tetragonal FeAgGeO₄ (I-4, tetragonal) by r2SCAN+U => formation energy from the elements -1.40 eV atom⁻¹